First-principles data

IrPt3Ge4 (C2/m, no. 12) / HSE06 / calculated energy band gap: 0.00 eV
Sn3S4Te2 (P3m1, no. 156), (0001) plane strained biaxially by +1% / LDA / calculated energy band gap: 0.00 eV
NiZrSi (P-62m, no. 189), keeping the ZrRuSi lattice / HISS+SOC / calculated energy band gap: 0.00 eV
SnH8 (I-4m2, no. 119), P = 1 GPa / evGW0@r²SCAN / calculated energy band gap: 8.89 eV
Mo2V4MnTi (Pmmn, no. 59), (001) plane strained biaxially by -2.4% / optPBE-vdW / calculated energy band gap: 0.00 eV
Ta2C (ditantalum carbide) (Pnma, no. 62), keeping the Mo2C lattice / PBEsol / calculated energy band gap: 0.00 eV [experiment: unstrained Ta2C (hexagonal L'3 type, P63/mmc): band gap 0 eV (a metal, no gap)]
CdZnRu4Y6 (P4/mmm, no. 123), P = 2 GPa / PBEsol / calculated energy band gap: 0.00 eV
ZrAuPO5 (C2/c, no. 15) / PBEsol / calculated energy band gap: 2.42 eV